First-principles data

Compound & Case & Functional & Remark & Centroid of the second-lowest majority-spin Nb d band in the conduction band, measured from the valence band maximum [eV] & Bottom of the second-lowest Nb d level in the conduction band in the majority-spin channel, referenced to the valence band maximum [eV] & top of the second-lowest majority-spin Nb d level in the conduction band above the valence band edge [eV] & Occupied fraction of the second-lowest majority-spin Nb d-like level in the CB [%] & Fraction on the niobium atom of the second-lowest majority-spin Nb d level in the conduction band [%] \\
\hline
MgZnO$_{2}$ (Pmc21) with Nb replacing 12.5% of the Mg atoms, i.e. 2.6×10²¹ Nb atoms per cm³ & ordered alloy, periodic array of neutral dopants, at the undoped r2SCAN lattice, no spin-orbit coupling & LAK on r²SCAN geometries & not checked against measurements & 5.64 & 5.15 & 7.45 & 0.0 & 56 \\